Simulation summary

At the HSE06 level, ordered In1.5Ga0.5O3 (R-3, No. 148) shows a calculated band gap of 3.03 eV.
At the derived from the RPA on formation and cohesion (on r²SCAN's orbitals) level, Ruddlesden-Popper Ba2ZrO4 (I4/mmm) shows a formation energy per O atom by the RPA of -5.93 eV.
According to r²SCAN, the (11-20) surface of ScAsO3 (R3m) has a surface energy of 1.05 J/m².
According to r²SCAN, InRh2Li6 (R-3m, No. 166) has a magnetic moment of 0.00 μB per atom.
At the r²SCAN level, the (110) surface of LiGe2N3 (Cmc21) shows a surface energy of 1.52 J/m².
According to r²SCAN, the (130) surface of Mg2Al4Si5O18 (Cccm) has an ionization energy of 7.12 eV.
According to the RPA on a second structure type (on r²SCAN's orbitals), chalcopyrite magnesium germanium diphosphide has a relative energy of the α-NaFeO2-type form by the RPA of 311 meV per atom and an absolute RPA energy difference from the α-NaFeO2-type form of 311 meV per atom.
At the r²SCAN level, the (011) surface of Mn2Pd3 (Cmmm) shows a work function of 4.19 eV.
At the r²SCAN+DMFT at 600 K with a fixed double counting, paramagnetic level, Cu3Ni2La3 (Cmcm, No. 63) shows a paramagnet's gap by DMFT of 0.0 eV, a mass enhancement by DMFT of 1.05, a largest instantaneous local moment along one axis by DMFT of 0.95 μB and a paramagnet's largest lasting local moment along one axis by DMFT of 0.02 μB.
According to r²SCAN+rVV10, AlTh4As3 (P2/c, No. 13) has a magnetic moment of 0.00 μB per atom.
According to r²SCAN, Sr2Ru2O7 (Fd-3m) has a density of 5.71 g/cm³, an energy above competing phases of 81 meV/atom, a cohesive energy of 5.17 eV/atom and a states at Fermi level of 0.22 per eV per atom.
At the r²SCAN level, Ta2Te (P4/nmm, No. 129) shows a logarithmic mean energy of the phonons that couple in r2SCAN of 10.7 meV, a London penetration depth without defects in r2SCAN of 134 nm, a coherence length without defects in r2SCAN of 10 nm, a spread of the superconducting gap over the Fermi surface in r2SCAN of 41 % and a product of λ and the phonons' mean square energy in r2SCAN of 212 meV².
According to HSE06, Mg3KRb2H9 (P6_3/mmc, No. 194) has a calculated least direct gap of 4.07 eV.
At the r²SCAN level, IrPr2Si3 (P6/mmm, No. 191) shows a volume of 21.1 Å³ per atom.
At the r²SCAN level, V3AsN (Cmcm, No. 63) shows a largest atomic moment of 0.93 μB, a magnetisation of 0.00 T, a size of the spin polarisation at Fermi level of 0.00 % and a lead of parallel spins over the best other order of -15 meV per magnetic atom.
According to r²SCAN+rVV10, the (001) surface plane of anti-Ruddlesden–Popper Bi2Ca4O has a surface energy of 0.53 J/m².
At the vdW-DF-cx level, gallium germanium telluride (GaGeTe) (R-3m, No. 166) shows a formation energy of -0.20 eV per atom.
At the HSE06 level, SrRaNBr (R-3m, No. 166) shows a calculated least direct gap of 2.31 eV and a calculated band gap with spin-orbit coupling of 2.10 eV.
According to r²SCAN, Ga12RuY4 (Im-3m, No. 229) has a magnetic moment of 0.00 μB per atom.
According to HSE06, Ca3La(CN2)2F5 (Cm) has a calculated least direct gap of 5.63 eV, a density of 3.66 g/cm³ and an energy above competing phases of 41 meV/atom.
According to r²SCAN, the (100) surface plane of Rh2O3(II)-type aluminum(III) oxide has a surface energy of 1.59 J/m². Experimentally, Al2O3 (phase not stated) has a mean surface energy of 0.905 J/m² (face).
According to G₀W₀@r²SCAN, Mo3Cs2O10 (C2/c, No. 15) has a calculated excess of the least direct gap over the band gap by G0W0, before the exciton of 0.09 eV.
At the r²SCAN level, the (113) surface plane of tetragonal diruthenium trisilicide (remark: may be polar) shows a surface energy of 2.11 J/m².
According to HSE06, MnMg3S4 (P-43m, No. 215) has a calculated band gap of 3.95 eV.